Simulation summary

Compound	Case	Functional	Remark	Result
a free-standing (110) film of 8 cation layers cut from polar orthorhombic (Pca21) HfO2	polar axis c, with 3 × (O added as a peroxide) on each face per 36 Å² cell	one-shot HSE06 on r2SCAN+rVV10 orbitals and geometries	not checked against measurements; the k-mesh can miss a band edge	electron affinity from the bulk band edge for the surface with the higher vacuum level 3.19 eV; electron affinity E_vac − EC (bulk EC, lower of the two faces' vacuum levels) 2.74 eV
unsupported 8-cation-layer ZrO2 (100) slab cleaved from the tetragonal P42/nmc phase	reference cell for hkl: 3.6 × 3.6 × 5.2 Å, O → NH substitutions per face: 3 per 37 Å²	one-shot HSE06 on r2SCAN+rVV10 orbitals and geometries	not checked against measurements; it may have no barrier to the lower form; sensitive to the arrangement of H; only metastable; the k-mesh can miss a band edge	electron affinity from the bulk band edge for the surface with the higher vacuum level 0.63 eV; electron affinity E_vac − EC (bulk EC, lower of the two faces' vacuum levels) 0.55 eV
free-standing Hf0.5Zr0.5O2 slab (parent phase: polar orthorhombic Pca21, orientation: (101), cation layers: 8)	polar axis c, Hf and Zr in alternate planes, at +3% biaxial strain, with 1 × (OH⁻ added on the positive face and H⁺ added on the negative face) per 39 Å² cell	r2SCAN+rVV10	not checked against measurements; sensitive to the arrangement of H; the k-mesh can miss a band edge	Eea relative to the bulk conduction-band edge (positively polarised face) 3.05 eV; depth of the bulk conduction band minimum below the vacuum level of the negative polar face 1.38 eV
free-standing rutile (P42/mnm) TiO2(110) slab with 4 cation layers	2 added O per 38 Å² on each face, bound as peroxide, 2×1 supercell	one-shot HSE06 on r2SCAN+rVV10 orbitals and geometries	not checked against measurements; one-shot gaps come out too wide in this compound; the k-mesh can miss a band edge	depth of the bulk conduction band minimum below the mean vacuum level of the two faces 4.61 eV